revPBE gives hexagonal close-packed yttrium (P = 3 GPa) an electronic density of states near the Fermi level (within about 0.2 eV) of 1.882 states/eV per atom.
DFT-PBEsol gives Au3Ag3Bi2 (Pmm2) (with the lattice vectors of Au3Ag3Sn2) an electronic density of states near the Fermi level (within about 0.2 eV) of 0.335 states/eV per atom.